[r2SCAN+SOC] Cu3SbSe4 in P-43m, Bi_{Se} defect, 1 in 16 (remark: doubtful: it includes the strain energy of another functional's geometry): energy of substitution = 1.13 eV
[MACE-MPA-0 (machine-learned potential)] MgY6Ru5 in C2/m, Pd_{Ru} defect (site 3 of 3), 1 in 10: energy of substitution = -1.37 eV
[PET-MAD-S 1.6 (machine-learned potential)] Ti5Al2C3 in R-3m, Zn_{Al} defect, 1 in 8: energy of substitution = 0.64 eV
[DFT (LDA)] Rb3PdF5 in P4/mbm, Br_{F} defect (next to 4 Rb), 1 in 20 (remark: doubtful: it includes the strain energy of another functional's geometry): energy of substitution = 2.35 eV
[hybrid DFT (HSE06)] Hf2Zr2NbN5 in I4mm, C substituting for N (next to 4 Hf and 2 Zr), 1 in 25: energy of substitution = 1.18 eV
[SCAN+rVV10] 1T-hafnium diselenide, S_{Se} defect, 1 in 18: energy of substitution = -0.53 eV
[hybrid DFT (HSE06)] Zr4GaN2S in P-6m2, Bi_{Zr} defect (site 2 of 2), 1 in 16 (remark: doubtful): energy of substitution = 3.68 eV
[PET-OMat-S (machine-learned potential)] ordered Zr0.5Ti0.5Se2 in P2/m, Hf_{Zr} defect, 1 in 4 (remark: doubtful: it includes the strain energy of another functional's geometry): energy of substitution = 0.01 eV